At the DD-PBE0 on HSE06 geometries level, interstitial Co in 4H-SiC (space group P63mc) (4H polytype, charge +1, spin 1, about C3v symmetry, nucleus: Si with 4 C at 1.87 to 1.88 Å, 3.96 Å from the atom with the most spin, mean of 3 alike) (remark: the isotropic part lacks core polarization) shows a Fermi-contact hyperfine coupling a for silicon-29 of -17.1 MHz and an anisotropic ²⁹Si hyperfine constant b (A∥ = a + 2b) of -2.02 MHz. At the PBEsol on HSE06 geometries level, interstitial Nb (Nb<sub>i</sub>) in diamond cubic silicon (charge +2, spin 3/2, about Td symmetry, nucleus: Si with 4 Si at 2.34 to 2.44 Å and 1 Nb at 2.49 Å, 2.49 Å from the atom with the most spin, mean of 4 alike) (remark: sensitive to the k-mesh; the isotropic part lacks core polarization) shows a Fermi-contact hyperfine coupling a for silicon-29 of -2.04 MHz and an anisotropic ²⁹Si hyperfine constant b (A∥ = a + 2b) of 0.27 MHz. At the r2SCAN on HSE06 geometries level, a P-for-N substitution (PN) in beta-silicon nitride (charge +1, spin 1/2, on the N site with 3 Si at a mean 1.73 Å, about C3h symmetry, nucleus: Si with 4 N at 1.73 to 1.76 Å, 3.38 Å from the atom with the most spin, mean of 6 alike) (remark: this charge is never the stable one; the isotropic part lacks core polarization) shows a Fermi-contact hyperfine coupling a for silicon-29 of 2.95 MHz and an anisotropic ²⁹Si hyperfine constant b (A∥ = a + 2b) of -0.54 MHz. According to r2SCAN on HSE06 geometries, a germanium–silicon divacancy (VGe–VSi) in zinc-blende SiGe (an ordered alloy, charge -2, spin 1, about Cs symmetry, nucleus: Si with 4 Ge at 2.40 to 2.44 Å, 4.33 Å from the atom with the most spin, mean of 4 alike) (remark: the isotropic part lacks core polarization) has a Fermi-contact hyperfine coupling a for silicon-29 of -17.8 MHz and an anisotropic ²⁹Si hyperfine constant b (A∥ = a + 2b) of -3.06 MHz.